Calculated properties

Compound & Space group & Case & Functional & Remark & Theoretical E$_g$ [eV] & lab value \\
\hline
Mg$_4$Rh$_2$SnGe & No. 187 & (11$\bar{2}$0) facet, slab thickness = 4.4 Å & DFT-HSE06 & - & 0.00 & - \\
Zr2ZnN & R-3m & (11-20) surface, 8.1 Å film & r2SCAN+SOC & - & 0.00 & - \\
RuPt3 & P4/mmm & (110) surface, 9.7 Å film & DFT (LDA) & - & 0.00 & - \\
Rh$_3$Pt$_7$ & No. 12 & (100) facet, slab thickness = 6.9 Å & DFT-HSE06 & - & 0.00 & - \\
RbLiZnO$_2$ & No. 119 & - & HISS & - & 4.72 & - \\
SrCuAsF & No. 129 & (100) facet, slab thickness = 10.2 Å & MS1 & - & 0.00 & - \\
HgBr$_2$ & No. 164 & - & rev-vdW-DF2 & - & 1.37 & HgBr2 (Cmc21): band gap = 3.5 eV \\
AgAuCdO$_4$ & No. 2 & - & DFT-PBEsol & - & 0.83 & - \\
Hf6In2S & Fm-3m & (111) surface, 10.5 Å film & DFT-HSE06 & - & 0.00 & - \\
Nb4N5 & I4/m & (100) surface, 13.7 Å film & HISS+SOC & - & 0.00 & - \\
Sc$_4$RhInGa$_2$ & No. 166 & - & r2SCAN+SOC & - & 0.00 & - \\
ordered BiSe$_{0.75}$S$_{1.25}$ & No. 8 & - & r2SCAN+D3(BJ) & - & 1.21 & - \\
ScCr$_2$Te$_4$ & No. 12 & (110) facet, slab thickness = 11.3 Å & TM & - & 0.00 & - \\
TaO & No. 221 & (110) facet, slab thickness = 12.8 Å & HISS & - & 0.00 & - \\
Ca$_2$AuGa & No. 123 & (110) facet, slab thickness = 7.6 Å & DFT-HSE06 & - & 0.00 & - \\
KRh$_2$P$_2$ & No. 139 & (100) facet, slab thickness = 5.8 Å & DFT-HSE06 & - & 0.00 & - \\
BaZnO$_2$ & No. 62 & - & r2SCAN+SOC & - & 2.86 & - \\
Lu$_4$S$_3$O$_4$ & No. 38 & - & DFT-HSE06 & - & 2.97 & - \\
rhombohedral FeO3Tl & R-3, rhombohedral & - & HSE12 & not the ground state & 0.00 & - \\
TaSn$_2$PtSe$_8$ & No. 6 & nanosheet, 2L & r2SCAN+rVV10 & - & 0.00 & - \\
Au$_6$Zn$_8$Ga & No. 148 & - & DFT-HSE06 & - & 0.00 & - \\
ScRuCoP$_2$ & No. 119 & (100) facet, slab thickness = 7.6 Å & DFT (LDA) & - & 0.00 & - \\
Rb$_2$ZrBr$_6$ & - & (111) surface slab, ca. 12 Å thick, in the ordered crystal's own setting & DFT-r2SCAN & - & 3.18 & - \\
Pb$_2$ZrSnO$_6$ & No. 146 & - & DFT (LDA) & - & 2.86 & - \\